First-principles data

r²SCAN with semicore states run on amorphous In-Zn oxide (In:Zn = 1:2), O atom (bonded to 2 In and 2 Zn at 1.95 to 2.20 Å), defect-free, quenched sample 3 (remark: such values missed their lab check; a learned potential made the glass) finished: C_Q(¹⁷O) = 1.79 MHz
r²SCAN run on amorphous In-Ga mixed oxide with a molar In-to-Ga ratio of 3:1, O atom (bonded to 2 In and 2 Ga; 2.59 Å from the defect) at an O vacancy holding two H (charge +2; as one H on metal and a hydroxyl; the missing O was bonded to 3 In and 1 Ga; nearest metals In at 2.1 Å, Ga at 2.2 Å, In at 2.2 Å, In at 2.5 Å and In at 3.4 Å) (remark: such values missed their lab check; a learned potential made the glass) finished: C_Q(¹⁷O) = 1.81 MHz, electric field gradient asymmetry parameter = 0.73
r²SCAN with semicore states run on amorphous In-Ga mixed oxide with a molar In-to-Ga ratio of 1:5, O atom (bonded to 3 Ga at 1.84 to 1.91 Å), quenched sample no. 4, free of defects (remark: such values missed their lab check; a learned potential made the glass) finished: C_Q(¹⁷O) = 5.94 MHz
r²SCAN run on amorphous In-Ga-Zn-O (In:Ga:Zn = 5:1:6), O atom (bonded to 1 In and 2 Zn; 3.06 Å from the defect) at an O vacancy with one H 2.7 Å away (charge -1; as H on metal; the missing O was bonded to 1 In, 1 Ga and 1 Zn; the metals nearest to the vacant site are Ga at 1.6 Å, Zn at 1.7 Å, In at 2.3 Å, Zn at 3.2 Å and Zn at 3.7 Å) (remark: such values missed their lab check; a learned potential made the glass; it may ionize in a larger cell; metals trap two of the electrons, and in HSE06 such forms are almost never as stable as charge +1) finished: C_Q(¹⁷O) = -2.64 MHz, electric field gradient asymmetry parameter = 0.84